Calculations on Zr3Pd4Ge4 (Immm, orthorhombic) with r2SCAN yield a volume of 17.0 Å3/atom.

Calculations on GeAs4Te7 (P-3m1) with r2SCAN+D4 yield a volume of 28.0 Å3/atom.